DFT results

Task: estimate the GAM result for NiRhAl₂ in Fm3̄m.
Answer: average volume per atom 12.9 Å^3/atom